Computed values

Calculations on a pair of neutral Ar and W atoms in vacuum (lowest state found, E(AB) − E(A) − E(B)) with scalar-relativistic PBE0 (remark: not checked against measurements; lacks spin-orbit coupling, which matters here) yield a pair potential V(r) at r = 1 Å of 142.8 eV, a pair potential V(r) at r = 1.1 Å of 93.28 eV, a pair potential V(r) at r = 1.2 Å of 62.25 eV, a pair potential V(r) at r = 1.3 Å of 41.71 eV, a pair potential V(r) at r = 1.4 Å of 27.98 eV and a pair potential V(r) at r = 1.5 Å of 18.79 eV. With rev-vdW-DF2, we obtain for indium incorporated at one Al lattice site 2.8 Å beneath the RuAl(100) surface (Al-terminated) (remark: this method missed its lab check on pure metals) a ΔE for host + InH3(g) → host with In in place of one Al + 3/2 H2(g) + Al(s) of -0.13 eV and an energy of the impurity at this site relative to the same kind of site 5.8 Å deep (negative means more stable here) of -0.10 eV. With harmonic transition-state theory on optB88-vdW//rev-vdW-DF2, we obtain for the reaction Mo(N(CH3)2)2* → Mo(CH3NCH2)(N(CH3)2)* + H* on Si-terminated tetragonal MoSi2(112) (remark: the same calculation in rev-vdW-DF2 missed its lab check on barriers; the barrier may be too low, as DFT didn't follow the whole path) a lg(k_fwd/s⁻¹) at 200 °C of 6.2, a lg(k_fwd/s⁻¹) at 300 °C of 7.4, a lg(k_fwd/s⁻¹) at 400 °C of 8.2 and a 300 °C reverse rate constant per site at unit coverages, log10(k/s⁻¹) of 7.5. With DD-RSH-CAM, we obtain for F_{i} in AlSb (F-43m, No. 216) (remark: a lower state may be missing; spin-orbit coupling matters here, and is left out; this method missed its lab check) a (-/+) charge transition level above the VBM of 0.28 eV and a (-/+) charge transition level below the CBM of 1.51 eV.